[r2SCAN] BaSn3S4 (Pm), (001) surface: surface energy γ = 0.4 J/m^2
[r2SCAN] defect chalcopyrite zinc indium telluride, neutral V_Zn center: total magnetic moment change ΔM upon vacancy formation = 0.00 μ_B
[r2SCAN] O-AlNbTi₂, (110) slab: r2SCAN molecular adsorption energy of H₂O = -1.04 eV
[r²SCAN+rVV10] FNa₃S (Pnma, no. 62), (001) slab (remark: perhaps lowered by a distortion): surface energy γ = 0.5 J/m^2
[r2SCAN] Sc12Ni6In (Im-3): B_0 = 81 GPa
[HSE06] Ba₃O₂₆Si₄Ta₆ (P6̄2m, no. 189): theoretical VBM–CBM gap = 4.7 eV
[r²SCAN+rVV10, against HSE06's band edges] ordered Mg₀.₇₅Zn₀.₂₅Te (P4̄3m, no. 215), Sb_Te center: E_C − E_D = 2.57 eV, acceptor energy level E_A measured from the top of the valence band = 1.02 eV, deepest defect energy level (above the VBM or below the CBM, whichever is closer) = 1.02 eV
[HSE06, as a correction to r²SCAN] cubic perovskite lanthanum aluminate, (110) slab (remark: about 1.5 eV less on a face of like energy; the crystal distorts in a learned potential): EA (HSE06) = 2.54 eV, HSE06 depth of the valence band maximum below the vacuum level = 7.42 eV